Simulation summary

We ran PBE0-D3(BJ)//ωB97X-D3(BJ) on the reactant complex of the gas-phase protolysis AlH(CH3)2 + N2H4 → Al(NH2NH)(CH3)2 + H2 (singlet) (remark: not checked against measurements) and found that its enthalpy at 298 K relative to the separated reactants is -111.8 kJ/mol. We ran optB88-vdW//rev-vdW-DF2 on adsorbed HF on Mo(321) (remark: the same calculation in rev-vdW-DF2 missed its lab check) and found that its adsorption energy (negative if bound) is -0.55 eV. We ran r²SCAN+rVV10 on a free-standing HfO$_2$ slab (parent phase: polar orthorhombic Pca21, orientation: (011), cation layers: 8) (polar axis [001], H$_2$O-covered surfaces (4 H$_2$O/37 Å² each)) (remark: not checked against measurements; some molecules are loosely bound and turn easily; sensitive to the arrangement of H) and found that its vacuum level at the polarization's positive face minus that at its negative face is -1.32 eV. When hexagonal Ru (ruthenium) (space group P6$_3$/mmc, #194) (uniaxial tension along [0001] superimposed on a constant hydrostatic pressure of 8 GPa, other stress components relaxed, stress and strain relative to the hydrostatic state) is calculated with r2SCAN (remark: past the first instability in r2SCAN), the true tensile stress (at 10% tensile strain) is 48.3 GPa, the true tensile stress (at 12.5% tensile strain) is 54.8 GPa, the true tensile stress (at 15% tensile strain) is 58.2 GPa, the true tensile stress (at 17.5% tensile strain) is 59.0 GPa, the true tensile stress (at 20% tensile strain) is 58.7 GPa and the true tensile stress (at 22.5% tensile strain) is 57.9 GPa. We ran PBE0-D3(BJ)//ωB97X-D3(BJ) on the gas-phase dissociative ionization e⁻ + Ir(hfac)(C2H4) → Ir(hfac) + C2H4⁺ + 2 e⁻ (hfac: hexafluoroacetylacetonato) (remark: not checked against measurements) and found that its thermochemical threshold energy at 0 K is 12.79 eV. We ran r²SCAN+rVV10 on the etch step (*Si)2(*SiF)SiF + F2(g) → (*Si)(*SiF)SiF2 + *SiF (F2 breaking the Si-Si back bond; biaxially strained by +2%) on Si(100)-(2×1):F with one F per dimer atom (in-plane cell area of 1.23 nm²) and found that its change in the cell's outward dipole (after the step, with any gaseous product gone, from the surface before the step) is -0.08 e Å. When Os replacing Zr in m-zirconia (total spin moment of 1 μB in the +3 charge state and 2 μB in the +2 charge state) is calculated with r2SCAN (remark: the host also self-traps holes; such energies were too low in their lab check), the vertical photoionization energy (hole release from charge +3) is 0.98 eV. When NiCp2 adsorbed on Ir(111), with a quarter layer of O in fcc hollows (2×2) (molecular adsorption, coverage 0.98 nm⁻²) is calculated with r²SCAN+rVV10 (remark: not checked against measurements; partly dissociated, with a bond stretched by over 18%), the adsorption energy (negative if bound) is -1.80 eV. When Cd on Si's site in 4H-SiC (space group P63mc) (in its lowest form at each charge) is calculated with HSE06 (remark: its two charges lie on unlike sites or axes; not checked against measurements), the transition level above the valence band top at a hydrostatic volume change of -1.5% (-1/-2) is 1.485 eV, the transition level above the valence band top at a hydrostatic volume change of +1.5% (-1/-2) is 1.448 eV, the transition level above the valence band top at -2% biaxial strain in the (001) plane (-1/-2) is 1.493 eV, the transition level above the valence band top at +2% biaxial strain in the (001) plane (-1/-2) is 1.287 eV, the transition level above the valence band top at -1% strain under uniaxial stress along [100] in the most favourable orientation (-1/-2) is 1.446 eV and the transition level above the valence band top at +1% strain under uniaxial stress along [100] in the most favourable orientation (-1/-2) is 1.448 eV. We ran HSE06-D3(BJ)//r²SCAN+rVV10 on the etch step (*F)2(*O)2(*OH)GaF → the surface without it + GaF3(g) (GaF3 leaving; once the site has reacted with 3 HF) on bare amorphous InGaZnO4 (1.16 nm² cell) (remark: not checked against measurements; one patch of a glass that a learned potential made; other bonds change too; the products lie above the transition state; the saddle covers only part of the step; the saddle may be that of another motion) and found that its activation barrier is 1.22 eV and its overall barrier (largest rise from any state to a later one, desorption included) is 3.48 eV. When dissociative electron capture by gaseous RuClBr to give RuBr⁻ and atomic chlorine is calculated with B2GP-PLYP-D3(BJ)//ωB97X-D3(BJ) (remark: not checked against measurements), the thermochemical threshold energy at 0 K is 2.41 eV. When oxygen vacancy (V_O) in amorphous indium gallium zinc oxide with In:Ga:Zn = 1:2:1 (number of atoms: 171, sample index: 8, Fermi level: CBM, reference: ½O$_2$) is calculated with DD-PBE0 (remark: a learned potential made the glass; not checked against measurements; corrected for the glass's own relaxation), the lowest formation energy plus long-range migration barrier (charge +2) is 4.98 eV. When Mg replacing Cu in cuprite cuprous oxide (lowest-energy structure taken separately for each charge) is calculated with HSE06 (remark: not checked against measurements), the relaxation volume (charge 0) is -7.8 Å³. We ran r²SCAN+rVV10 on free-standing h-BN monolayer with one hexagonal ring removed and its 6 rim atoms each terminated with one H, plus one Zn adatom (as adsorbed) (remark: this method missed its lab check) and found that its distance from the sheet's mid-plane is 2.58 Å. When the reaction ZrH* + F* + SiH4(g) → ZrH2* + SiH3F(g) at a top Zr atom (originally bonded to already come out onto the surface, 6.4 Å from its site, and has 6 F) on fluorinated m-ZrO$_2$($\bar{1}$11), F areal density 18.0 × 10¹⁴ cm⁻² (on a reconstructed surface, cell area 1.33 nm²) is calculated with r²SCAN+rVV10 (remark: not checked against measurements; includes a rearrangement of the surface; the surface has many rebuilt forms, and lower ones may exist; the surface is metastable, as it has a lower form), the reaction energy of the ligand's uptake is 0.77 eV. When a free monolayer of MoS2 is calculated with r²SCAN+rVV10 (remark: a thin slab's edges, which may be those of its other face), the valence band maximum relative to the vacuum level is -6.16 eV and the conduction band minimum relative to the vacuum level is -4.40 eV.